Q: What does PBEsol give for InRu2Nb [No. 225] (fixed HfRu2In cell)?
A: The density of states within about 0.2 eV of the Fermi energy is 0.118 states/eV per atom.

Q: What does PBEsol give for Zn5GaAg [No. 123] (remark: doubtful)?
A: The density of states within about 0.2 eV of the Fermi energy is 0.299 states/eV per atom.

Task: estimate the r2SCAN result for D03 AlCu3 (biaxial ε∥ = +1%, (111) plane).
Answer: density of states within about 0.2 eV of the Fermi energy 0.258 states/eV per atom, avg. Fermi velocity vF 12.15 10⁵ m/s, E(ε) − E(0) 2.552 meV atom⁻¹ and average in-plane stress (tensile positive) 3.388 GPa

Task: estimate the r2SCAN+D3(BJ)-ATM+SOC result for Ta4N3 [No. 139].
Answer: density of states within about 0.2 eV of the Fermi energy 0.271 states/eV per atom

Q: What does revTPSS give for PtTaS3Se [No. 156]?
A: The density of states within about 0.2 eV of the Fermi energy is 0.673 states/eV per atom.

Q: What does LDA give for LiMoOsAl [F-43m] (+2.4% biaxial strain in the (001) plane)?
A: The density of states within about 0.2 eV of the Fermi energy is 0.132 states/eV per atom, the E(ε) − E(0) is 12.97 meV atom⁻¹ and the average in-plane stress (tensile positive) is 6.449 GPa.

Task: estimate the OFR2 result for Ba2Al7Sn [P-4m2].
Answer: density of states within about 0.2 eV of the Fermi energy 0.246 states/eV per atom

Q: What does r2SCAN give for InZn4La [No. 65] (fixed LaCu4In cell)?
A: The density of states within about 0.2 eV of the Fermi energy is 0.244 states/eV per atom, the direction-averaged Drude plasma frequency is 4.257 eV and the ρ0λ averaged over transport directions is 20.97 10⁻¹⁶ Ω m².